Calculated properties

formula  symmetry  method  remark  formation energy [eV atom⁻¹]
V5Ru6Zn  Cmmm  hybrid DFT (HSE06)  doubtful: it includes the strain energy of another functional's geometry  -0.42
Cr2CuAgSbS6  C2  MACE-MPA-0 (machine-learned potential)  -  -0.39
LaThPt4Si4  Cmmm  hybrid DFT (HSE06)  -  -1.17
Al5Ga3Ge4O20  P1  DFT (r2SCAN)  -  -2.49